Computed values

r2SCAN+rVV10//rev-vdW-DF2 run on AlCl₂* on Al/Ir-terminated IrAl(110) precovered with 11.7 F*/nm², 1.02 nm² cell (remark: the same calculation in rev-vdW-DF2 missed its lab check on clean surfaces; the surface itself rearranges; an adsorbed state may be short-lived; the layer has a lower arrangement that the search missed; may include a further rebuilding of the surface) finished: formation energy w.r.t. Al(s) + HCl(g) + H₂(g) = -5.27 eV
DFT-r2SCAN run on molybdenum diffusion along the Σ11 (113)[1-10] symmetric tilt grain boundary in face-centered cubic iridium (remark: this method missed its lab check) finished: Q along [1-10] (formation + migration) = 2.78 eV, Q along [33-2] (formation + migration) = 4.13 eV, activation energy in the easiest direction minus the bulk value = -1.85 eV, minimum Q_gb plus segregation energy, relative to lattice diffusion = -1.89 eV
PBEsol on HSE06 geometries run on monoclinic zirconium dioxide, Oᵢ–Hf(Zr) pair, charge -1, spin 1/2, about C1 symmetry, nucleus: Zr with 8 O at 2.07 to 2.33 Å, 2.11 Å from the atom with the most spin (remark: this charge is never the stable one) finished: e²qQ/h (⁹¹Zr) = 25.4 MHz, integrated spin magnetization in the atom's Voronoi volume = -0.013 electrons
HSE06 on r2SCAN geometries run on a-InGaZnO (In:Ga:Zn = 1:2:1), O atom (bonded to 2 In and 1 Ga; 2.54 Å from the defect) at an O vacancy with one H 2.4 Å away (charge -1; as H on metal; the missing O was bonded to 3 Ga; the metals nearest to the vacant site are Ga at 1.4 Å, Zn at 2.0 Å, Ga at 2.3 Å, Zn at 3.0 Å and Ga at 3.2 Å) (remark: such values missed their lab check; a learned potential made the glass; metals trap two of the electrons, and in HSE06 such forms are almost never as stable as charge +1) finished: ¹⁷O NMR quadrupolar coupling parameter C_Q = 5.59 MHz
optB88-vdW//rev-vdW-DF2 run on the reaction SiFN(CH3)2* → N(CH3)2* + SiF* on Co/Si-terminated CoSi2(110) (remark: not checked against measurements; the surface itself rearranges) finished: energy change of the surface reaction, each species adsorbed on its own = -0.38 eV
DFT-r2SCAN run on zinc-blende indium phosphide [F-43m], Zrᵢ, in the lowest form on its migration path (remark: this method missed its lab check) finished: relaxation volume (charge state +4, electron reservoir at the VBM) = 38.7 Å^3, V_rel (q = +4, E_F = CBM) = 93.5 Å^3
r2SCAN+rVV10 run on isolated slab of 4 cation layers cleaved from bulk brookite TiO₂ parallel to (210), indexed on a 9.2 × 5.4 × 5.1 Å cell, with 4 HF taken up on each face per 73 Å² cell (remark: the same calculation in HSE06 missed its lab check; sensitive to the arrangement of H; the k-mesh can miss a band edge) finished: ionisation energy from the bulk band edge (mean of both faces) = 7.75 eV
PBEsol ΔSCF on r2SCAN+rVV10 geometries run on amorphous Ta₂O₅ with a surface OH density of 4.7 nm⁻², surface O atom (bonded to 2 Ta; 2.0 Å below the adsorbate-free surface's top heavy atom) beside the adsorbed product of the step O-H* + O-AlEt2* → (O)2AlEt* + C2H6 (earlier: AlEt3 monomer binds at O-H and loses Et as C2H6), coverage 0.79 per nm² (remark: its lab check passed, but had no case like this; one small patch, and a learned potential made the glass; the surface is metastable, as it has a lower form; the product may have lower forms) finished: E_B(O 1s) (adsorbate-free surface E_vac = 0, calibrated to one experimental line) = 535.02 eV, E_B(O 1s) − E_B(substrate O 1s) = -0.32 eV
DFT-r2SCAN run on WC [P-6m2], WC-type structure, in uniaxial strain normal to (0001), lateral lattice held (remark: past the first instability in r2SCAN) finished: bond distance r_W–C (bond with the largest elongation, ε_tensile = 15%) = 2.342 Å, bond distance r_W–C (bond with the largest elongation, ε_tensile = 18%) = 2.372 Å, bond distance r_W–C (bond with the largest elongation, ε_tensile = 21%) = 2.402 Å, bond distance r_W–C (bond with the largest elongation, ε_tensile = 24%) = 2.432 Å, bond distance r_W–C (bond with the largest elongation, ε_tensile = 27%) = 2.463 Å, bond distance r_W–C (bond with the largest elongation, ε_tensile = 30%) = 2.495 Å
DFT-HSE06 run on Zn adatom on free-standing monolayer 2H-WSe₂ (remark: not checked against measurements) finished: binding energy of the free neutral atom to the sheet (positive if bound) = 0.03 eV
LDA on r2SCAN+rVV10 geometries run on polar Pca2_1 Hf₀.₅Zr₀.₅O₂(001) slab between the Ta faces of two TaC(111) electrodes shorted together, 8 cation planes thick, ordered alloy, rock-salt TaC strained to fit the film, abrupt single-domain model, polarization counted from cubic fluorite, polarized from bottom to top, with one O moved from the film's outermost layer into the electrode at the bottom interface, one per 79 Å², neutral cell (remark: the same calculation in r2SCAN+rVV10 missed its lab check) finished: net energy of relocating that O atom into the electrode = 6.99 eV
r2SCAN+rVV10//rev-vdW-DF2 run on surface reaction HCOOH_ads → HCO_ads + OH_ads on Rh(211) with a Cl precoverage of 5.6 × 10¹⁴ atoms/cm², 1.07 nm² cell (remark: not checked against measurements; the slab's lower magnetic state isn't used) finished: energy change of the surface reaction, each species adsorbed on its own = 0.24 eV